4H-silicon carbide (P6<sub>3</sub>mc, #186), substitutional Pt on the Si site (Pt<sub>Si</sub>), 4H, hex. Si site, net charge +2, 1E+20 defects/cc, excl. free-carrier scattering by PBEsol (partly with r²SCAN force constants) + T-matrix and Boltzmann transport (remark: the same calculation in r2SCAN missed its lab check on dopants that give free carriers; from a small supercell, whose images affect the defect strongly) → mean phonon-defect scattering rate at 2 THz (mass perturbation only) 5.1 ns⁻¹, mean phonon-defect scattering rate at 3 THz (mass perturbation only) 76 ns⁻¹, mean phonon-defect scattering rate at 4 THz (mass perturbation only) 790 ns⁻¹, mean phonon-defect scattering rate at 6 THz (mass perturbation only) 110 ns⁻¹, mean phonon-defect scattering rate at 8 THz (mass perturbation only) 60 ns⁻¹, mean phonon-defect scattering rate at 12 THz (mass perturbation only) 67 ns⁻¹
zinc-blende GaP (F-43m), Hf on Ga's site, charge +1, no free-carrier scattering, 1e20 defects/cm³ by HSE06 (partly with r²SCAN force constants) + T-matrix and Boltzmann transport (remark: the same calculation in r2SCAN missed its lab check on dopants that give free carriers; from a small supercell, whose images affect the defect strongly) → mean phonon-defect scattering rate at 0.5 THz (mass perturbation only) 0.023 ns⁻¹, mean phonon-defect scattering rate at 1 THz (mass perturbation only) 0.51 ns⁻¹, mean phonon-defect scattering rate at 1.5 THz (mass perturbation only) 5.3 ns⁻¹, mean phonon-defect scattering rate at 2 THz (mass perturbation only) 72 ns⁻¹, mean phonon-defect scattering rate at 3 THz (mass perturbation only) 42 ns⁻¹
B4 zinc oxide, substitutional Mg on the Zn site (Mg<sub>Zn</sub>), neutral charge state, defect density 1×10²⁰ cm⁻³ by PBEsol (partly with r²SCAN force constants) + T-matrix and Boltzmann transport (remark: the same calculation in r2SCAN missed its lab check; the longest shear waves are probably too slow) → mean phonon-defect scattering rate at 0.5 THz (mass perturbation only) 0.0049 ns⁻¹, mean phonon-defect scattering rate at 1 THz (mass perturbation only) 0.071 ns⁻¹
alpha-Al2O3 (R-3c), H on O's site, charge +1, no free-carrier scattering, 1e20 defects/cm³ by r²SCAN + T-matrix and Boltzmann transport (remark: this method missed its lab check on dopants that give free carriers) → mean phonon-defect scattering rate at 2 THz (mass perturbation only) 0.020 ns⁻¹, mean phonon-defect scattering rate at 3 THz (mass perturbation only) 0.095 ns⁻¹, mean phonon-defect scattering rate at 4 THz (mass perturbation only) 0.28 ns⁻¹, mean phonon-defect scattering rate at 6 THz (mass perturbation only) 1.2 ns⁻¹, mean phonon-defect scattering rate at 8 THz (mass perturbation only) 2.5 ns⁻¹, mean phonon-defect scattering rate at 12 THz (mass perturbation only) 12 ns⁻¹
ZnInGaO<sub>4</sub> (indium gallium zinc oxide) (R3m, #160), substitutional Fe on the In site (Fe<sub>In</sub>), ordered approximant, q = +2 defect with 3 unpaired e⁻, 1E20 defects/cc, free-carrier scattering not included by HSE06 (partly with r²SCAN force constants) + T-matrix and Boltzmann transport (remark: the same calculation in r2SCAN missed its lab check on dopants that give free carriers; leaves out scattering by the defect's spin or reorientation; the change in the bonds probably reaches beyond the atoms calculated; the real, disordered material conducts heat much less well) → mean phonon-defect scattering rate at 0.5 THz (mass perturbation only) 0.0037 ns⁻¹, mean phonon-defect scattering rate at 1 THz (mass perturbation only) 0.057 ns⁻¹, mean phonon-defect scattering rate at 1.5 THz (mass perturbation only) 0.30 ns⁻¹, mean phonon-defect scattering rate at 2 THz (mass perturbation only) 0.78 ns⁻¹, mean phonon-defect scattering rate at 3 THz (mass perturbation only) 10 ns⁻¹, mean phonon-defect scattering rate at 4 THz (mass perturbation only) 13 ns⁻¹
wurtzite beryllium oxide (P6<sub>3</sub>mc, #186), substitutional Mg on the Be site (Mg<sub>Be</sub>), neutral charge state, defect density 1×10²⁰ cm⁻³ by PBEsol (partly with r²SCAN force constants) + T-matrix and Boltzmann transport (remark: the same calculation in r2SCAN missed its lab check) → mean phonon-defect scattering rate at 3 THz (mass perturbation only) 0.17 ns⁻¹, mean phonon-defect scattering rate at 4 THz (mass perturbation only) 0.61 ns⁻¹, mean phonon-defect scattering rate at 6 THz (mass perturbation only) 4.8 ns⁻¹, mean phonon-defect scattering rate at 8 THz (mass perturbation only) 31 ns⁻¹, mean phonon-defect scattering rate at 12 THz (mass perturbation only) 41 ns⁻¹, mean phonon-defect scattering rate at 16 THz (mass perturbation only) 65 ns⁻¹
diamond (carbon), substitutional Na dopant (Na<sub>C</sub>), neutral charge state, spin moment 3 μ<sub>B</sub>, defect density 1×10²⁰ cm⁻³ by r²SCAN + T-matrix and Boltzmann transport (remark: this method missed its lab check; leaves out scattering by the defect's spin or reorientation; rough, as a distortion around the defect is nearly unstable) → mean phonon-defect scattering rate at 4 THz (mass perturbation only) 0.038 ns⁻¹, mean phonon-defect scattering rate at 6 THz (mass perturbation only) 0.21 ns⁻¹, mean phonon-defect scattering rate at 8 THz (mass perturbation only) 0.80 ns⁻¹, mean phonon-defect scattering rate at 12 THz (mass perturbation only) 7.4 ns⁻¹, mean phonon-defect scattering rate at 16 THz (mass perturbation only) 49 ns⁻¹, mean phonon-defect scattering rate at 24 THz (mass perturbation only) 44 ns⁻¹
periclase (magnesium oxide), substitutional Na on the Mg site (Na<sub>Mg</sub>), defects of charge -1 at 1 × 10²⁰ cm⁻³, no scattering by free electrons or holes by r²SCAN + T-matrix and Boltzmann transport (remark: this method missed its lab check on dopants that give free carriers) → mean phonon-defect scattering rate at 2 THz (mass perturbation only) 0.00026 ns⁻¹, mean phonon-defect scattering rate at 3 THz (mass perturbation only) 0.0014 ns⁻¹, mean phonon-defect scattering rate at 4 THz (mass perturbation only) 0.0050 ns⁻¹, mean phonon-defect scattering rate at 6 THz (mass perturbation only) 0.036 ns⁻¹, mean phonon-defect scattering rate at 8 THz (mass perturbation only) 0.34 ns⁻¹, mean phonon-defect scattering rate at 12 THz (mass perturbation only) 0.37 ns⁻¹
zinc-blende gallium arsenide (F-43m, #216), substitutional Sb on the Ga site (Sb<sub>Ga</sub>), defects of charge +2 at 1 × 10²⁰ cm⁻³, no scattering by free electrons or holes by HSE06 (partly with r²SCAN force constants) + T-matrix and Boltzmann transport (remark: the same calculation in r2SCAN missed its lab check on dopants that give free carriers; the change in the bonds probably reaches beyond the atoms calculated; from a small supercell, whose images affect the defect strongly) → mean phonon-defect scattering rate at 0.5 THz (mass perturbation only) 0.0061 ns⁻¹, mean phonon-defect scattering rate at 1 THz (mass perturbation only) 0.13 ns⁻¹, mean phonon-defect scattering rate at 1.5 THz (mass perturbation only) 1.4 ns⁻¹, mean phonon-defect scattering rate at 2 THz (mass perturbation only) 15 ns⁻¹, mean phonon-defect scattering rate at 3 THz (mass perturbation only) 11 ns⁻¹, mean phonon-defect scattering rate at 4 THz (mass perturbation only) 2.3 ns⁻¹
zinc-blende indium phosphide (F-43m, #216), substitutional Ca on the In site (Ca<sub>In</sub>), defects of charge -1 at 1 × 10²⁰ cm⁻³, no scattering by free electrons or holes by HSE06 (partly with r²SCAN force constants) + T-matrix and Boltzmann transport (remark: the same calculation in r2SCAN missed its lab check on dopants that give free carriers) → mean phonon-defect scattering rate at 0.5 THz (mass perturbation only) 0.019 ns⁻¹, mean phonon-defect scattering rate at 1 THz (mass perturbation only) 0.34 ns⁻¹, mean phonon-defect scattering rate at 1.5 THz (mass perturbation only) 2.3 ns⁻¹, mean phonon-defect scattering rate at 2 THz (mass perturbation only) 11 ns⁻¹, mean phonon-defect scattering rate at 3 THz (mass perturbation only) 68 ns⁻¹
cubic boron arsenide, substitutional Ge on the B site (Ge<sub>B</sub>), defects of charge +1 at 1 × 10²⁰ cm⁻³, no scattering by free electrons or holes by r²SCAN + T-matrix and Boltzmann transport (remark: this method missed its lab check on dopants that give free carriers) → mean phonon-defect scattering rate at 1.5 THz (mass perturbation only) 0.17 ns⁻¹, mean phonon-defect scattering rate at 2 THz (mass perturbation only) 0.64 ns⁻¹, mean phonon-defect scattering rate at 3 THz (mass perturbation only) 5.7 ns⁻¹, mean phonon-defect scattering rate at 4 THz (mass perturbation only) 42 ns⁻¹, mean phonon-defect scattering rate at 6 THz (mass perturbation only) 24 ns⁻¹, mean phonon-defect scattering rate at 8 THz (mass perturbation only) 16 ns⁻¹
tetragonal rutile tin dioxide, substitutional Si on the Sn site (Si<sub>Sn</sub>), neutral charge state, defect density 1×10²⁰ cm⁻³ by r²SCAN + T-matrix and Boltzmann transport (remark: this method missed its lab check) → mean phonon-defect scattering rate at 1.5 THz (mass perturbation only) 0.42 ns⁻¹, mean phonon-defect scattering rate at 2 THz (mass perturbation only) 1.3 ns⁻¹, mean phonon-defect scattering rate at 3 THz (mass perturbation only) 7.4 ns⁻¹, mean phonon-defect scattering rate at 4 THz (mass perturbation only) 27 ns⁻¹, mean phonon-defect scattering rate at 6 THz (mass perturbation only) 58 ns⁻¹, mean phonon-defect scattering rate at 8 THz (mass perturbation only) 39 ns⁻¹
ZB indium arsenide, substitutional B on the As site (B<sub>As</sub>), defects of charge -2 at 1 × 10²⁰ cm⁻³, no scattering by free electrons or holes by HSE06 (partly with r²SCAN force constants) + T-matrix and Boltzmann transport (remark: the same calculation in r2SCAN missed its lab check on dopants that give free carriers) → mean phonon-defect scattering rate at 0.5 THz (mass perturbation only) 0.016 ns⁻¹, mean phonon-defect scattering rate at 1 THz (mass perturbation only) 0.32 ns⁻¹, mean phonon-defect scattering rate at 1.5 THz (mass perturbation only) 3.2 ns⁻¹, mean phonon-defect scattering rate at 2 THz (mass perturbation only) 10 ns⁻¹
zinc-blende GeSi (F-43m), Mg on Ge's site, ordered model, charge -2, no free-carrier scattering, 1e20 defects/cm³ by HSE06 (partly with r²SCAN force constants) + T-matrix and Boltzmann transport (remark: the same calculation in r2SCAN missed its lab check on dopants that give free carriers; the change in the bonds probably reaches beyond the atoms calculated; the real, disordered material conducts heat much less well) → mean phonon-defect scattering rate at 0.5 THz (mass perturbation only) 0.0041 ns⁻¹, mean phonon-defect scattering rate at 1 THz (mass perturbation only) 0.066 ns⁻¹, mean phonon-defect scattering rate at 1.5 THz (mass perturbation only) 0.34 ns⁻¹, mean phonon-defect scattering rate at 2 THz (mass perturbation only) 1.2 ns⁻¹, mean phonon-defect scattering rate at 3 THz (mass perturbation only) 11 ns⁻¹, mean phonon-defect scattering rate at 4 THz (mass perturbation only) 45 ns⁻¹
silicon-I, substitutional Er dopant (Er<sub>Si</sub>), charge state -1, off-center Er, free-carrier scattering neglected, defect concentration 1×10²⁰ cm⁻³ by r²SCAN + T-matrix and Boltzmann transport (remark: this method missed its lab check on dopants that give free carriers; rough, as an atom is too loosely held to be harmonic) → mean phonon-defect scattering rate at 1 THz (mass perturbation only) 0.84 ns⁻¹, mean phonon-defect scattering rate at 1.5 THz (mass perturbation only) 6.9 ns⁻¹, mean phonon-defect scattering rate at 2 THz (mass perturbation only) 57 ns⁻¹, mean phonon-defect scattering rate at 3 THz (mass perturbation only) 220 ns⁻¹, mean phonon-defect scattering rate at 4 THz (mass perturbation only) 80 ns⁻¹, mean phonon-defect scattering rate at 6 THz (mass perturbation only) 71 ns⁻¹
w-aluminum nitride, substitutional B on the Al site (B<sub>Al</sub>), neutral charge state, defect density 1×10²⁰ cm⁻³ by PBEsol (partly with r²SCAN force constants) + T-matrix and Boltzmann transport (remark: the same calculation in r2SCAN missed its lab check) → mean phonon-defect scattering rate at 2 THz (mass perturbation only) 0.045 ns⁻¹, mean phonon-defect scattering rate at 3 THz (mass perturbation only) 0.22 ns⁻¹, mean phonon-defect scattering rate at 4 THz (mass perturbation only) 0.69 ns⁻¹, mean phonon-defect scattering rate at 6 THz (mass perturbation only) 3.7 ns⁻¹, mean phonon-defect scattering rate at 8 THz (mass perturbation only) 21 ns⁻¹, mean phonon-defect scattering rate at 12 THz (mass perturbation only) 70 ns⁻¹
monoclinic gallium oxide, substitutional Co on the Ga site (Co<sub>Ga</sub>), neutral defects on octahedrally coordinated Ga sites at 1×10²⁰ cm⁻³ by PBEsol (partly with r²SCAN force constants) + T-matrix and Boltzmann transport (remark: the same calculation in r2SCAN missed its lab check) → mean phonon-defect scattering rate at 1.5 THz (mass perturbation only) 0.012 ns⁻¹, mean phonon-defect scattering rate at 2 THz (mass perturbation only) 0.046 ns⁻¹, mean phonon-defect scattering rate at 3 THz (mass perturbation only) 0.21 ns⁻¹, mean phonon-defect scattering rate at 4 THz (mass perturbation only) 1.7 ns⁻¹, mean phonon-defect scattering rate at 6 THz (mass perturbation only) 2.0 ns⁻¹
c-boron nitride, substitutional Si on the N site (Si<sub>N</sub>), defect conc. 1E20/cm3, q = +2, 3 unpaired e⁻, excl. free-carrier scattering by PBEsol (partly with r²SCAN force constants) + T-matrix and Boltzmann transport (remark: the same calculation in r2SCAN missed its lab check on dopants that give free carriers; leaves out scattering by the defect's spin or reorientation; from a small supercell, whose images affect the defect strongly) → mean phonon-defect scattering rate at 3 THz (mass perturbation only) 0.031 ns⁻¹, mean phonon-defect scattering rate at 4 THz (mass perturbation only) 0.10 ns⁻¹, mean phonon-defect scattering rate at 6 THz (mass perturbation only) 0.63 ns⁻¹, mean phonon-defect scattering rate at 8 THz (mass perturbation only) 2.6 ns⁻¹, mean phonon-defect scattering rate at 12 THz (mass perturbation only) 32 ns⁻¹, mean phonon-defect scattering rate at 16 THz (mass perturbation only) 59 ns⁻¹
diamond-cubic germanium, substitutional Y dopant (Y<sub>Ge</sub>), charge state +1, off-center Y, free-carrier scattering neglected, defect concentration 1×10²⁰ cm⁻³ by HSE06 (partly with r²SCAN force constants) + T-matrix and Boltzmann transport (remark: the same calculation in r2SCAN missed its lab check on dopants that give free carriers; from a small supercell, whose images affect the defect strongly; rough, as an atom is too loosely held to be harmonic) → mean phonon-defect scattering rate at 0.5 THz (mass perturbation only) 0.00053 ns⁻¹, mean phonon-defect scattering rate at 1 THz (mass perturbation only) 0.0099 ns⁻¹, mean phonon-defect scattering rate at 1.5 THz (mass perturbation only) 0.074 ns⁻¹, mean phonon-defect scattering rate at 2 THz (mass perturbation only) 0.68 ns⁻¹, mean phonon-defect scattering rate at 3 THz (mass perturbation only) 1.5 ns⁻¹, mean phonon-defect scattering rate at 4 THz (mass perturbation only) 0.70 ns⁻¹
B3 aluminum phosphide, substitutional Zn on the Al site (Zn<sub>Al</sub>), defects of charge -1 at 1 × 10²⁰ cm⁻³, no scattering by free electrons or holes by HSE06 (partly with r²SCAN force constants) + T-matrix and Boltzmann transport (remark: the same calculation in r2SCAN missed its lab check on dopants that give free carriers) → mean phonon-defect scattering rate at 1 THz (mass perturbation only) 0.075 ns⁻¹, mean phonon-defect scattering rate at 1.5 THz (mass perturbation only) 0.48 ns⁻¹, mean phonon-defect scattering rate at 2 THz (mass perturbation only) 2.2 ns⁻¹, mean phonon-defect scattering rate at 3 THz (mass perturbation only) 43 ns⁻¹, mean phonon-defect scattering rate at 4 THz (mass perturbation only) 61 ns⁻¹, mean phonon-defect scattering rate at 6 THz (mass perturbation only) 33 ns⁻¹
cubic boron phosphide, substitutional Ge on the P site (Ge<sub>P</sub>), defects of charge -1 at 1 × 10²⁰ cm⁻³, no scattering by free electrons or holes by PBEsol (partly with r²SCAN force constants) + T-matrix and Boltzmann transport (remark: the same calculation in r2SCAN missed its lab check on dopants that give free carriers) → mean phonon-defect scattering rate at 1.5 THz (mass perturbation only) 0.075 ns⁻¹, mean phonon-defect scattering rate at 2 THz (mass perturbation only) 0.26 ns⁻¹, mean phonon-defect scattering rate at 3 THz (mass perturbation only) 1.8 ns⁻¹, mean phonon-defect scattering rate at 4 THz (mass perturbation only) 9.3 ns⁻¹, mean phonon-defect scattering rate at 6 THz (mass perturbation only) 150 ns⁻¹, mean phonon-defect scattering rate at 8 THz (mass perturbation only) 72 ns⁻¹
β-silicon nitride, substitutional Se on the N site (Se<sub>N</sub>), +1 charged defects on the threefold-axis N site (2c), 1×10^20 per cm³, phonon scattering by free carriers not included by HSE06 (partly with r²SCAN force constants) + T-matrix and Boltzmann transport (remark: the same calculation in r2SCAN missed its lab check on dopants that give free carriers; this method makes the pure crystal's conductivity far too high) → mean phonon-defect scattering rate at 2 THz (mass perturbation only) 0.84 ns⁻¹, mean phonon-defect scattering rate at 3 THz (mass perturbation only) 7.3 ns⁻¹, mean phonon-defect scattering rate at 4 THz (mass perturbation only) 29 ns⁻¹, mean phonon-defect scattering rate at 6 THz (mass perturbation only) 130 ns⁻¹, mean phonon-defect scattering rate at 8 THz (mass perturbation only) 73 ns⁻¹, mean phonon-defect scattering rate at 12 THz (mass perturbation only) 48 ns⁻¹